Simulation summary

finite-field PBEsol gives those unreacted O-H bonds that were held in place (5 per cell) around the step O-H* + SiH2I2 → O-SiH2I* + HI on OH-terminated α-cristobalite SiO2(101) with 4.9 single Si-OH groups per nm² (simulation cell of 1.6 nm²) (remark: not checked against measurements; the product may have lower forms; each bond is taken as a local mode) a sum of the infrared intensities of their stretching vibrations after the step, for light polarized along the surface normal of 36 km/mol.

finite-field PBEsol gives those unreacted N-H bonds that were held in place (5 per cell) around the step O-H* + HfCl4 → O-HfCl3* + HCl on AlN(10-10) with OH and H coadsorbed one per site on all first-layer Al and N atoms respectively (simulation cell of 0.9 nm²) (remark: not checked against measurements; each bond is taken as a local mode) a total integrated IR intensity of their stretching bands before the step (out-of-plane polarization) of 103 km/mol.

finite-field PBEsol gives those unreacted O-H bonds that were held in place (4 per cell) around the step OH* + CF3COOH → O2CCF3* + H2O on hydroxylated m-HfO2(-111) surface (OH coverage: 2.3 nm⁻² terminal, 2.3 nm⁻² bridging) (simulation cell of 1.3 nm²) (remark: not checked against measurements; the product may have lower forms; each bond is taken as a local mode) a sum of the infrared intensities of their stretching vibrations after the step, for light polarized along the surface normal of 92 km/mol.

finite-field PBEsol predicts that those unreacted Si-H bonds that were held in place (14 per cell) around the step CH3(g) + H* → CH4(g) (at a surface Si atom) on H-covered 3C-SiC(001)-2×1 (simulation cell of 1.5 nm²) (remark: not checked against measurements; each bond is taken as a local mode) has a total integrated IR intensity of their stretching bands before the step (out-of-plane polarization) of 142 km/mol.

finite-field PBEsol predicts that those unreacted O-H bonds that were held in place (6 per cell) around the step O-SnMe3* + H2O → O-SnMe2(OH)* + CH4 (earlier: SnMe4 binds at O-H and loses Me as CH4) on a-InGaZnO4 terminated by OH at an areal density of 6.9 nm⁻² (simulation cell of 1.2 nm²) (remark: not checked against measurements; one small patch, and a learned potential made the glass; another conformer than in r2SCAN+rVV10; each bond is taken as a local mode) has a total integrated IR intensity of their stretching bands before the step (out-of-plane polarization) of 42 km/mol.

finite-field PBEsol gives those unreacted Ge-H bonds that were held in place (3 per cell) around the step O-H* + Hf(NMe2)4 → O-Hf(NMe2)3* + HNMe2 on OH/H-terminated Ge(100)-(2×1) (one of each per dimer, all OH on the same side of the dimer row) (simulation cell of 1.3 nm²) (remark: not checked against measurements; another conformer than in r2SCAN+rVV10; the product may have lower forms; each bond is taken as a local mode) a sum of the infrared intensities of their stretching vibrations after the step, for light polarized along the surface normal of 48 km/mol.